compound & case & method & distance between the newly bonded Co and I atoms in the first product [Å] & first-product Mayer bond order for the newly created Co–I bond & Co Hirshfeld charge (first product) [e] & d(Si–Cl) of the new bond in the second product [Å] & Mayer bond order between the newly bonded Si and Cl atoms in the second product & Hirshfeld partial charge q(Si) in the second product [e] \\
\hline
gas-phase ligand exchange Co(tmeda)Cl2 + SiH2I2 → Co(tmeda)ClI + SiH2ClI & tmeda: tetramethylethylenediamine & ωB97X-D3(BJ) & 2.53 & 0.91 & 0.23 & 2.04 & 1.18 & 0.30 \\